First-principles data

Crystal  Space group  Case  Theory  Result
monoclinic ordered Zr0.25Ti1.75N  Cm  -2% equibiaxial strain in (001)  PW91  density of electronic states g(E) within roughly 0.4 eV on either side of the Fermi level 0.537 states/eV per atom; strain energy E_s 9.925 meV atom⁻¹; direction-averaged in-plane stress σ_ip (positive for tension) -6.146 GPa
orthorhombic BaO6SrZr2  Amm2  -1% equibiaxial strain in (001)  MACE-MPA-0 (machine-learned potential)  strain energy E_s 2.712 meV atom⁻¹; direction-averaged in-plane stress σ_ip (positive for tension) -2.917 GPa
cubic BaO6PbTi2  Fm-3m  -  MACE-MPA-0+D3(BJ) (machine-learned potential)  Voigt–Reuss–Hill shear modulus 100.6 GPa; VRH Young's modulus 253.9 GPa; C11 293.4 GPa; C12 120.0 GPa; C44 111.1 GPa; Poisson's ratio (Voigt–Reuss–Hill average) 0.262
β-Ge3N4  -  under uniaxial strain of +1% in the [1-100] direction  HSE06@PBE  calculated minimum direct band gap 3.575 eV
monoclinic Ge2In2O7  -  +2.4% equibiaxial strain in (010)  PBE  distance from Ge to its farthest first-shell neighbor 1.788 angstrom; out-of-plane strain ε_⊥ for the (010) orientation -2.829 %
rhombohedral AsBrMg2  R3m  at a pressure of 8 GPa  r2SCAN  average volume per atom 23.6 Å^3/atom
cubic Cs2I6PbV  Fm-3m  -  LAK  highest spin magnetic moment among all atomic sites 2.636 μB
CuF2  -  isolated sheet  r2SCAN  direction-averaged hole mass m_h (harmonic mean) 3.105 m0; highest spin magnetic moment among all atomic sites 0.755 μB
PbHg3SeTe3  P4/mmm  -  PBEsol  mass density 9.560 g/cm^3; nearest-neighbor distance averaged over all atoms 2.970 angstrom; unit cell dimension a 6.096 angstrom; c-axis length 5.940 angstrom; average distance from the Pb site to its 6 nearest neighbors 3.022 angstrom
orthorhombic Mo3PtTe8  Pmm2  +1.5% equibiaxial strain in (010)  r2SCAN+SOC  density of electronic states g(E) within roughly 0.4 eV on either side of the Fermi level 0.400 states/eV per atom
cubic spinel In2O4Zn  -  -  PBEsol  calculated minimum direct band gap 1.101 eV
CsKCl2  R-3m  -0.5% biaxial strain in the (0001) plane  PBE0@PBE  calculated band gap 7.13 eV